First-principles data

zinc-blende Si0.5Ge0.5, Au_Si defect, an ordered alloy, charge +1, spin 1, about C1 symmetry by PBEsol on HSE06 geometries (remark: the ground state is unsure) -> net unpaired spin on all gold atoms combined 0.26 electrons, net unpaired spin on all germanium atoms combined 1.08 electrons, net unpaired spin on all silicon atoms combined 0.66 electrons